Simulation summary

We ran HSE06-D3(BJ)//r²SCAN+rVV10 on the reaction GaCl(g) → GaCl* (adsorption of a growth species) on adsorbate-free InP(110) (periodic cell with a 1.47 nm² cross section) (remark: its k-points omit Γ, so the gap may be too wide) and found that its calculated gap of the thin slab with its surface states (before adsorption) is 2.37 eV, its highest occupied level of the slab (before adsorption, relative to vacuum) is -5.83 eV, its lowest unoccupied level of the slab (before adsorption, relative to vacuum) is -3.46 eV, its calculated gap of the thin slab with its surface states (with the molecule adsorbed) is 2.29 eV, its highest occupied level of the slab (with the molecule adsorbed, relative to vacuum) is -5.77 eV and its lowest unoccupied level of the slab (with the molecule adsorbed, relative to vacuum) is -3.48 eV.
When the gas-phase reaction As(OEt)3 + HF → AsF(OEt)2 + EtOH is calculated with transition-state theory on r²SCAN-D4//PBE0-D3(BJ) (remark: not checked against measurements; the barrier from the reactants' complex may be much higher), the log10 of the rate per molecule in s⁻¹ under 100 Pa of the co-reactant (200 °C) is -1.7, the log10 of the rate per molecule in s⁻¹ under 100 Pa of the co-reactant (300 °C) is -1.0 and the log10 of the rate per molecule in s⁻¹ under 100 Pa of the co-reactant (400 °C) is -0.5.
We ran LDA on rescaled PBEsol geometries on the (301) facet of Rh (#225) (non-reconstructed, misoriented from the (100) plane) (remark: not checked against measurements) and found that its surface energy is 3.3 J/m².
We ran transition-state theory on HSE06-D3(BJ)//r²SCAN+rVV10 on the reaction O-H* + AlMe2(OiPr) → O-AlMe(OiPr)* + CH4 (AlMe2(OiPr) = isopropoxodimethylaluminium) at a full inhibitor layer of bis(dimethylamino)dimethylsilane (bound by SiMe2(NMe2)2 + H* → SiC4H12N* + C2H7N; 1.8 per nm²) on OH-terminated amorphous Al<sub>2</sub>O<sub>3</sub> (7.2 OH nm⁻²) (surface cell area 1.11 nm², p = 10 Pa) (remark: not checked against measurements; one patch of a glass that a learned potential made; the slab has a lower form; with estimated vibrations) and found that its Arrhenius activation energy of the reaction from the adsorbed state (250 °C) is 1.02 eV, its log10 of the rate constant of the reaction from the adsorbed state in s⁻¹ (250 °C) is 3.2, its log10 of the reverse rate constant in s⁻¹ (250 °C) is -4.6 and its log10 of the reaction probability per collision (250 °C) is -0.3.
When the reaction Ru(EtCp)2 → C14H17Ru* + H* (by C-H scission; Ru(EtCp)2 = bis(ethylcyclopentadienyl)ruthenium) at a full inhibitor layer of aniline (bound by aniline → C6H6N* + ½ H2; 2.6 per nm²), less one molecule per cell, on clean molybdenum (110) surface (surface cell area 1.54 nm², p = 10 Pa) is calculated with transition-state theory on optB88-vdW//r²SCAN+rVV10 (remark: not checked against measurements; with estimated vibrations), the log10 of the net rate per site in s⁻¹, ignoring competing reactions (150 °C) is 4.2, the log10 of the net rate per site in s⁻¹, ignoring competing reactions (250 °C) is 4.1 and the log10 of the net rate per site in s⁻¹, ignoring competing reactions (350 °C) is 4.1.
We ran RPBE ΔSCF on r²SCAN+rVV10 geometries on a C atom (bonded to 3 H and N; one of 8 alike) of gaseous tetrakis(dimethylamido)titanium (Ti(NMe2)4) (free gas-phase molecule) and found that its core-level C 1s binding energy (from the vacuum level, calibrated to one measured line) is 290.70 eV and its core-level C 1s binding-energy shift (relative to C bonded to 4 H in gaseous CH4) is -0.14 eV.
We ran DD-r²SCAN on a vacancy of Al in zinc-blende AlAs (F-43m) (in its lowest form at each charge) (remark: the same atoms are lower as another defect; the spin is unsure; not checked against measurements) and found that its transition level above valence band (+1/0) is 0.18 eV, its pressure coefficient of the transition level's height above the valence band (+1/0) is -59 meV/GPa and its pressure coefficient of the transition level's depth below the conduction band (+1/0) is 41 meV/GPa.
When a free-standing (011) film of 8 cation layers cut from monoclinic (P21/c) Hf0.5Zr0.5O2 (Hf and Zr in alternate planes, with 5 H2O taken up on each face per 38 Å² cell) is calculated with r²SCAN+rVV10 (remark: not checked against measurements), the mean bond length in cation layer 1 (counted from the surface, mean of both faces) is 2.135 Å, the mean bond length in cation layer 2 (counted from the surface, mean of both faces) is 2.127 Å, the mean bond length in cation layer 3 (counted from the surface, mean of both faces) is 2.133 Å and the mean bond length in cation layer 4 (counted from the surface, mean of both faces) is 2.129 Å.